Calculated properties

Within r²SCANh, S substituting for Te (site 2 of 2) in Ba4SeTe3 (space group Pmmm) (1 in 12) is found to have a calculated largest gap near EF of 2.490 eV and a calculated energy gap between occupied and unoccupied states of 2.490 eV.
Within DFT-HSE06, Ge3Si13 (space group P1) is found to have a calculated largest gap near EF of 1.000 eV and a calculated energy gap between occupied and unoccupied states of 1.000 eV.